First-principles data

- L21 YAu₂In: r2SCAN Re ε_r at 633 nm wavelength -18, ε_2 at 633 nm 11
- Mg₈Zn₂Sn (#12): r2SCAN Re ε_r at 633 nm wavelength -27, ε_2 at 633 nm 29
- Sr₂Pt₂GaSn₃ (#8): r2SCAN Re ε_r at 633 nm wavelength 1.3, ε_2 at 633 nm 14
- Mg₃Pd₃Zn₂ (#71): r2SCAN Re ε_r at 633 nm wavelength -15, ε_2 at 633 nm 11
- La₂CuZnO₆ (#148): r2SCAN Re ε_r at 633 nm wavelength -0.69, ε_2 at 633 nm 6.7
- BaGdCo2O5 (P4/mmm): r2SCAN+U Re ε_r at 633 nm wavelength 3.7, ε_2 at 633 nm 1.0
- La₂Cu₄Ga₃Al (#115): r2SCAN Re ε_r at 633 nm wavelength -1.9, ε_2 at 633 nm 12
- MgMnP (#129): r2SCAN Re ε_r at 633 nm wavelength 7.7, ε_2 at 633 nm 15